Simulation summary

Compound & Case & Functional & Remark & Result \\
\hline
bare, unpassivated (110) RuAl & surface Al atom (bonded to 6 Ru and 4 Al, and to 2 C and Ru of the adsorbate; 0.1 Å below the adsorbate-free surface's top heavy atom) beside reacted tricarbonyl(2,3-dimethylbutadiene)ruthenium (split into C8H10O2Ru (on Al and Ru) and CO (on Ru)), adsorption density 1.00 nm⁻² & RPBE ΔSCF on r2SCAN+rVV10 geometries & its lab check passed, but had no case like this; its calibration, in a metal, may not carry over; other products may be lower & Al 2p3/2 binding energy (referenced to the Fermi level, calibrated to one measured line) 72.32 eV \\
a-Al2O3 (7.2 F/nm²) & surface Al atom (bonded to F and 4 O, and to O of the adsorbate; 1.7 Å below the adsorbate-free surface's top heavy atom) beside intact adsorbed EtOH, adsorption density 0.90 nm⁻² & HSE06 ΔSCF on r2SCAN+rVV10 geometries & its lab check passed, but had no case like this; one small patch, and a learned potential made the glass; the surface is metastable, as it has a lower form; its calibration, in a metal, may not carry over & Al 2p3/2 core-level binding energy (CLBE, from the surface's pre-adsorption vacuum level, aligned to one measured peak) 81.89 eV \\
AlN(0001) with a 3:4 ratio of adsorbed F to top-layer Al & surface Al atom (bonded to 3 N and F; 1.8 Å below the adsorbate-free surface's top heavy atom; Al-N 1.86 to 1.92 Å, Al-F 1.92 Å; one of 2 alike) beside reacted HCl (split into Cl (on Al) and H (on F)), adsorption density 1.00 nm⁻² & r2SCAN ΔSCF on r2SCAN+rVV10 geometries & its lab check passed, but had no case like this; the slab has an unscreened polarization field; the slab's own field lowers the top's lines by roughly 0.55 eV against the substrate's; its calibration, in a metal, may not carry over; other products may be lower & Al 2p3/2 core-level binding energy (CLBE, from the surface's pre-adsorption vacuum level, aligned to one measured peak) 80.95 eV \\
bare NiAl(110) & surface Al atom (bonded to 6 Ni and 2 Al, and to N of the adsorbate; 0.2 Å above the adsorbate-free surface's top heavy atom) beside intact adsorbed MeNH2, coverage 1.08 per nm² & r2SCAN ΔSCF on r2SCAN+rVV10 geometries & its lab check passed, but had no case like this; its calibration, in a metal, may not carry over & Al 2p3/2 binding energy (referenced to the Fermi level, calibrated to one measured line) 72.74 eV \\